Simulation summary

We ran DD-r2SCANH on a neutral lithium interstitial defect in monoclinic Rb2PtAs2 in C2/c, monoclinic (30-atom cell) and found that its calculated largest eigenvalue gap in the neighborhood of the Fermi level is 1.069 eV, its calculated HOMO-LUMO gap is 1.069 eV, its net magnetic moment of the simulation cell (spin only) is 1 μB and its maximum local spin moment is 0.204 μB.